Simulation summary

Within r2SCAN, ordered In0.5Al0.5Sb [No. 156] is found to have a mean electron mass of 0.09 m_e.
Within r2SCAN, the beryllium zinc selenide BeZnSe2 [No. 160] (+1.5% biaxial strain parallel to (0001), zero out-of-plane strain) is found to have a mean electron mass of 0.17 m_e.
Within r2SCAN+SOC, ordered Sc0.5Ga0.5N [No. 156] (constrained to the ScInN2 lattice) is found to have a mean electron mass of 0.18 m_e.
B1 barium selenide ([110] axis strained uniaxially by -1%) was studied in vdW-DF-C09 (remark: doubtful), where its mean electron mass equals 0.36 m_e.
ordered Mg0.5Zn0.5Te [No. 115] ((001) plane strained biaxially by -0.5%) was studied in MS2, where its mean electron mass equals 0.16 m_e.
Within MS2, cubic barium fluoride ([110] axis strained uniaxially by +3%) is found to have a mean electron mass of 0.50 m_e.
the calcium beryllium nitride CaBe2N2 [No. 140] was studied in PBEsol, where its mean electron mass equals 0.50 m_e.
Within PBE+D3(BJ), CuAu-ordered GaAlN2 [P-4m2] (+2.4% biaxial strain in the (001) plane) is found to have a mean electron mass of 0.25 m_e.
Within PBE, zincblende Si0.5Ge0.5 ((001) plane strained biaxially by -1.5%) is found to have a mean electron mass of 0.27 m_e.
Within PBE+D3, ordered RbI0.25Cl0.75 [No. 221] is found to have a mean electron mass of 0.42 m_e.
Within PBEsol, antifluorite lithium selenide (pressure: 1.5 GPa) is found to have a mean electron mass of 0.36 m_e.
NaMgAs [P4/nmm] (-1% biaxial strain in the (001) plane) was studied in LDA, where its mean electron mass equals 0.12 m_e.